Computed values

## ordered MgTe0.5Se0.5 (R3m, No. 160)
the study of doping limits (r2SCAN+rVV10, against HSE06's band edges) results
E_CBM − E_pin for n-type doping: -0.60 eV
p-type doping limit above the VBM: 0.13 eV
min(n-type doping limit below CBM, p-type doping limit above VBM): -0.60 eV

## BaSr3O4 (Pm-3m)
the study of doping limits (r2SCAN, against HSE06's band edges) results
E_CBM − E_pin for n-type doping: 0.04 eV
p-type doping limit above the VBM: 0.00 eV